Simulation summary

compound & symmetry & case & functional & remark & isotropic ¹⁷O hyperfine coupling a [MHz] & axial ¹⁷O hyperfine coupling b (A∥ = a + 2b) [MHz] \\
\hline
monoclinic HfO$_{2}$ & #14 & W-on-Hf substitution (W$_\text{Hf}$), charge +1, spin 1/2, about C1 symmetry, nucleus: O with 1 W at 1.91 Å and 2 Hf at 2.15 to 2.19 Å, 1.91 Å from the atom with the most spin & r2SCAN on HSE06 geometries & in a test radical the isotropic part was over 25% off the all-electron value & -0.12 & -5.83 \\